cuprite-type Ag2O by HSE06 => calculated lowest direct bandgap 1.090 eV; vs observed: band gap 1.2 eV